θ-Al2O3 (C2/m), Hf–Hf defect pair (Hf_Al–Hf_Al), charge +1, spin 1/2, on the Al site with 6 O at a mean 1.93 Å and the Al site with 6 O at a mean 1.93 Å, about Cs symmetry, nucleus: Al with 4 O at 1.74 to 1.75 Å, 3.31 Å from the atom with the most spin by DD-PBE0 on HSE06 geometries => ²⁷Al C_Q 3.49 MHz, local spin population from Voronoi analysis 0.003 electrons